Calculated properties

r2SCAN meta-GGA predicts that SnMgTm (I4/mmm) has a resistivity times mean free path along worst axis of 54.9 ×10⁻¹⁶ Ω m².